W_i in a-SiCN:H ([H] = 39 at.%), total cell charge 0, mean over cells of the lowest-energy site by r²SCAN+rVV10 on r²SCAN geometries (remark: not checked against measurements; the glass is a bond-switching model; the glass settled further in some cells) => solution energy with bulk tungsten as the reference state 3.43 eV, solution energy relative to a free W atom -4.93 eV
amorphous multicomponent oxide with In, Ga and Zn cations in a mole ratio of 2:3:1, O atom (bonded to 1 In and 2 Ga at 1.84 to 2.20 Å), pristine structure from quench run 7 by r2SCAN meta-GGA (remark: such values missed their lab check; a learned potential made the glass) => ¹⁷O QCC (C_Q) 4.57 MHz, quadrupolar asymmetry parameter η_Q 0.31
reaction Hf(CH3O)(MeCp)2(CH3)* → Hf(CH3O)(MeCp)(CH3)* + (MeCp)* on Hf/N-terminated HfN(100) by r²SCAN+rVV10//rev-vdW-DF2 (remark: the same calculation in rev-vdW-DF2 missed its lab check; only an estimate, as no saddle converged) => reaction barrier measured from the adsorbed reactant 0.30 eV, E_TS − E(gas-phase reactant) -2.55 eV
aqueous-phase reaction between HF2⁻ and SiH(OSiH3)2–OSiH3 (hydrogen silsesquioxane cluster model) that breaks the Si–O bond, 3 extra explicit H2O, [etchant] = 1 M, associative alternative to the lowest pathway found by ωB97M-V/SMD//B3LYP-D4 (remark: this method missed its lab check; rough, as a constrained structure stands in for a saddle) => Δ‡G at 25 °C (greatest increase from the reactants or any preceding local minimum) 53.1 kJ/mol